DD-PBE0 on HSE06 geometries gives Ti$_{\mathrm{Al}}$–Zn$_{\mathrm{Al}}$ in wurtzite aluminum nitride (P6$_{3}$mc, No. 186) (charge -1, spin 1/2, about Cs symmetry, nucleus: Al with 4 N at 1.85 to 1.90 Å, 3.19 Å from the atom with the most spin, mean of 2 alike) (remark: the isotropic part lacks core polarization) an isotropic ²⁷Al HFCC of 11.4 MHz and a b(²⁷Al) = (A$_{∥}$ − A$_{iso}$)/2 of 0.96 MHz. hybrid DFT (HSE06) predicts that C on Al's site next to Zn on Al's site in alpha-Al2O3 (R-3c) (charge +3, spin 3/2, about C3 symmetry, nucleus: Al with 6 O at 1.81 to 1.98 Å, 1.94 Å from the atom with the most spin, mean of 3 alike) (remark: a state with opposed spins is lower; the ground state is unsure; the isotropic part lacks core polarization) has an isotropic ²⁷Al HFCC of -6.20 MHz and a b(²⁷Al) = (A$_{∥}$ − A$_{iso}$)/2 of 0.50 MHz.